Br5ClSTl2 (I4mm, no. 107) / DFT (r2SCAN) (remark: doubtful: the cell and its end members may not have kept one structure) / energy relative to the composition-weighted average of Tl2SCl6 and Tl2SBr6 in their Fm-3m forms 2.422 meV atom⁻¹
Br2Cl4STl2 (I4/mmm, no. 139) / LC-ωPBE (remark: doubtful: the cell and its end members may not have kept one structure) / energy relative to the composition-weighted average of Tl2SCl6 and Tl2SBr6 in their Fm-3m forms 1.769 meV atom⁻¹